{"formula": "Zr2Ta2Rh", "sg": "I4/mmm", "case": "(101) surface, 9.7 Å film", "xc": "r2SCAN+D3(BJ)", "density of states within about 0.2 eV of the Fermi energy [states/eV per atom]": 0.877}
{"formula": "monoclinic V₅Mo₇ (100) surface", "sg": "C2/m, no. 12", "case": "6.5 Å thick layer", "xc": "r²SCAN", "density of states within about 0.2 eV of the Fermi energy [states/eV per atom]": 1.080}
{"formula": "cubic HfIrCoIn", "sg": "F4̄3m, no. 216", "xc": "HSE06", "density of states within about 0.2 eV of the Fermi energy [states/eV per atom]": 0.257, "spin polarisation near the Fermi level [%]": 82.03, "maximum atom-resolved spin moment [μB]": 1.614}
{"formula": "MgTaNi2", "sg": "P4/mmm", "case": "(110) surface, 4.3 Å film", "xc": "HSE06", "density of states within about 0.2 eV of the Fermi energy [states/eV per atom]": 0.475}
{"formula": "tetragonal SrPdAuSn₂ (100) surface", "sg": "P4/nmm, no. 129", "case": "4.7 Å thick layer", "xc": "PBEsol", "remark": "doubtful", "density of states within about 0.2 eV of the Fermi energy [states/eV per atom]": 0.600}
{"formula": "EuIn₄", "case": "slab cut parallel to the (110) plane, t ≈ 9 Å, outermost In atoms replaced with Tl", "xc": "HSE06", "density of states within about 0.2 eV of the Fermi energy [states/eV per atom]": 0.300, "maximum atom-resolved spin moment [μB]": 7.015}
{"formula": "tetragonal Nb₄CrN₅ (001) surface", "sg": "I4/m, no. 87", "case": "8.6 Å thick layer", "xc": "PBEsol", "density of states within about 0.2 eV of the Fermi energy [states/eV per atom]": 0.461, "spin polarisation near the Fermi level [%]": 1.55, "maximum atom-resolved spin moment [μB]": 2.368}
{"formula": "HfTaS2Se2", "sg": "Cm", "case": "sheet, 1 layer", "xc": "HSE06+D3(BJ)", "density of states within about 0.2 eV of the Fermi energy [states/eV per atom]": 0.270}
{"formula": "orthorhombic La₂RhSn₄ (110) surface", "sg": "Amm2, no. 38", "case": "8.1 Å thick layer", "xc": "r²SCAN", "density of states within about 0.2 eV of the Fermi energy [states/eV per atom]": 0.635}
{"formula": "trigonal Hf₂VN₃ (101̄0) surface", "sg": "P3̄m1, no. 164", "case": "8.1 Å thick layer", "xc": "r²SCAN", "remark": "doubtful", "density of states within about 0.2 eV of the Fermi energy [states/eV per atom]": 0.454}
{"formula": "rhombohedral Sc₄Pt₂AuAg (112̄0) surface", "sg": "R3̄m, no. 166", "case": "9.3 Å thick layer", "xc": "r²SCAN", "density of states within about 0.2 eV of the Fermi energy [states/eV per atom]": 0.805}
{"formula": "VSn2", "case": "(0001) film, about 7 Å thick, with Ge for the outermost Sn", "xc": "r²SCAN", "density of states within about 0.2 eV of the Fermi energy [states/eV per atom]": 0.804, "spin polarisation near the Fermi level [%]": 30.15, "maximum atom-resolved spin moment [μB]": 2.646}